formula; system; method; remark; result
amorphous SiO2 bearing OH, reconstructed and then loaded with 5.5 HF per square nanometre; recoil ejection of SiF3 from the surface, single trajectory, recoil energy 23.74 eV, whole SiF3 group kicked along the outward surface normal, 2 Si–O bonds to the surface, group's Si atom 1.77 Å below the topmost atom, 1.45 nm² cell, 0 K; r2SCAN molecular dynamics; a learned potential made the glass; "SiF3 height at 7.34 fs relative to its initial position 0.53 Å; SiF3 height at 14.55 fs relative to its initial position 1.01 Å; SiF3 height at 22.77 fs relative to its initial position 1.51 Å; SiF3 height at 32.82 fs relative to its initial position 2.05 Å; SiF3 height at 42.44 fs relative to its initial position 2.50 Å; SiF3 height at 55.77 fs relative to its initial position 3.04 Å"
Ge(110), with one H on each top Ge atom; "etch step F2(g) → F (on a further Ge) + F (on a further H), with the surface's Ge-Ge and Ge-H parted, which frees HF, with the surface's Ge-Ge formed (the first reaction of F2 near the Ge-Ge back bond of (*Ge)(*GeH)GeF2; once the site has reacted with 1 HF), 1.36 nm² cell"; r2SCAN+rVV10; the saddle may be that of another motion; "ZPE correction to Ea (adsorbed state → TS) -0.01 eV; change in zero-point energy from the separated reactants to the transition state 0.00 eV"
pair of neutral Hf and Hg atoms in vacuum; putative electronic ground state; scalar-relativistic r2SCAN; -; "energy of the HOMO with the atoms 1.6 Å apart -4.07 eV; energy of the HOMO with the atoms 1.8 Å apart -3.79 eV; energy of the HOMO with the atoms 2 Å apart -3.64 eV; energy of the HOMO with the atoms 2.2 Å apart -4.22 eV; energy of the HOMO with the atoms 2.4 Å apart -4.16 eV; energy of the HOMO with the atoms 2.6 Å apart -4.08 eV"
GaN(10-10), with one NH2 on each top Ga and one H on each top N; band of the N-H stretch of hydrogen-bonded NH2 bonded to Ga (one mode per cell) at the reacting site after the step N-H* + SiMe3(NMe2) → N-SiMe3* + HNMe2, 1.0 nm² cell; rev-vdW-DF2; the product may have lower forms; mean internuclear distance r of the bonds taking part in the stretch 1.031 Å
baddeleyite-type hafnium oxide; Al_Hf-Al_Hf associate, μ_tot(q = +2) = 2 μB, μ_tot(q = +1) = 1 μB; DD-r2SCAN + one-dimensional multiphonon theory with HSE06 coupling; "the same atoms are lower as another defect; the host also self-traps holes; from an extrapolated curve; such values missed their lab check badly, and real capture can be far faster"; direct MPE hole capture cross section at 300 K (initial charge +1) 1.8e-17 cm²
AlN (aluminum nitride); V_N-Mg_Al associate, charge +1, spin 1/2, about Cs symmetry, nucleus: Al with 4 N at 1.84 to 1.90 Å, 3.16 Å from the atom with the most spin; PBEsol on HSE06 geometries; the isotropic part lacks core polarization; "²⁷Al isotropic hyperfine coupling constant 7.11 MHz; ²⁷Al dipolar hyperfine coupling b (A∥ = a_iso + 2b) 0.43 MHz"
initially unpassivated InP(110) with hydrogen adsorbed to an areal density of 10.9 atoms/nm²; reaction 1/2 H2(g) → H(surface), in-plane supercell area: 1.47 nm2; RPBE//r2SCAN+rVV10; "r2SCAN+rVV10 missed its lab check on metals; a rebuilt layer, which a real surface needn't reach"; "mean energy of reaction for building up this coverage from zero 0.02 eV; avg. reaction energy, initial coverage 8.2 nm⁻², final coverage as stated 0.35 eV"
Ru(Me-amd)2(CO)2 adsorbed on Ru(10-15) precovered with 5.9 Si per nm²; 1.69 nm² cell, Me-amd: N,N'-dimethylacetamidinate; r2SCAN+rVV10//rev-vdW-DF2; "the same calculation in rev-vdW-DF2 missed its lab check on clean surfaces; an adsorbed state may be short-lived; the clean surface was searched harder than the layer; it binds differently on the clean surface"; shift in adsorption energy vs. the clean surface (positive if weaker) 3.28 eV